β-Si3N4(0001) with 6.0 Si-H and 6.0 NH per nm², surface N atom (bonded to 2 H and 2 Si; donating an H bond to Br; 0.1 Å below the adsorbate-free surface's top heavy atom) beside reacted HBr (split into Br (with no bond to the surface) and H (on N)), coverage 0.67 per nm²; r2SCAN ΔSCF on r2SCAN+rVV10 geometries (remark: its lab check passed, but had no case like this; other products may be lower); E_B(N 1s) (adsorbate-free surface E_vac = 0, calibrated to one experimental line): 404.10 eV; ΔE_B(N 1s) relative to the substrate line: 2.61 eV; initial-state N 1s chemical shift referenced to the substrate signal: 2.29 eV; final-state (screening) contribution to the N 1s binding energy shift from the substrate line: 0.32 eV
hydroxylated α-Al2O3(0001), with 15.3 bridging OH per nm², N atom (bonded to 3 C and Al) of intact adsorbed AlH3(NMe3), coverage 0.73 per nm²; PBEsol ΔSCF on r2SCAN+rVV10 geometries (remark: its lab check passed, but had no case like this); E_B(N 1s) (adsorbate-free surface E_vac = 0, calibrated to one experimental line): 405.06 eV